At the rev-vdW-DF2 level, the elementary step CH3CHCH2* → CH2CHCH2* + H* on the Si-precovered (15.3 per nm²) Si-terminated IrSi(011) surface, axes b < a < c (simulation cell of 1.57 nm² in the surface plane) (remark: this method missed its lab check on clean surfaces' barriers; the surface itself rearranges; an adsorbed state may be short-lived; the barrier may be too high, as the path starts above the reactants' lowest state; the layer is metastable) shows an E_TS − E(separately adsorbed products) of 1.65 eV.